Simulation summary

Q: What does r²SCAN-D4/SMD//B3LYP-D4 give for the aqueous cleavage of the Si-O bond of Si(OH)2F-OSi(OH)3 (a cluster model of SiO2) by two HF (3 further explicit waters, etchant at 1 mol/L, its parts already together, associative path) (remark: this method missed its lab check; the change with temperature is unreliable)?
A: The log10 of the Eyring rate per bond in s⁻¹ (80 °C, 1 mol/L of preassociated etchant) is 6.5.

Q: What does PBE0-D3(BJ)/SMD//B3LYP-D4 give for the cleavage of the V–O bond by HF in water for the VO(OH)2-OVO(OH)2 cluster model of V2O5 (3 further explicit waters, etchant at 1 mol/L, a path on which the metal first binds the new group) (remark: this method missed its lab check; the change with temperature is unreliable; the metal has fewer neighbors than in many solids, so may react far more easily than its film; the metal may hold too few waters; ωB97M-V's barriers on metals are below measured ones; forms with a further bridge, which can be much lower, were left out)?
A: The log10 of the Eyring rate per bond in s⁻¹ (80 °C, 1 mol/L of etchant) is 3.0.